Computed values

Q: What does ωB97X-D3(BJ) give for the vapor-phase conversion of AlH2F and BH3 into AlH3 and BH2F by exchange of ligands?
A: The Al-H distance (new bond in the first product) is 1.59 Å, the Al-H Mayer bond order (new bond in the first product) is 0.95, the Hirshfeld charge on the Al in the first product is 0.49 e, the B-F distance (new bond in the second product) is 1.32 Å, the B-F Mayer bond order (new bond in the second product) is 1.21 and the Hirshfeld charge on the B in the second product is 0.26 e.